DFT results

DD-PBE0 on HSE06 geometries run on InGaZnO₄ (P2/m, #10), magnesium–fluorine complex (Mg_Zn–Fᵢ), Ga and Zn arranged in rows, defect charge 0, total spin 1/2, approximate point group C1 (remark: a lower, rearranged state exists) finished: summed spin population Σρ(F) = 0.03 electrons, summed spin population Σρ(Ga) = -0.01 electrons, summed spin population Σρ(In) = 0.00 electrons, summed spin population Σρ(Mg) = 0.00 electrons, summed spin population Σρ(O) = 0.98 electrons, summed spin population Σρ(Zn) = 0.00 electrons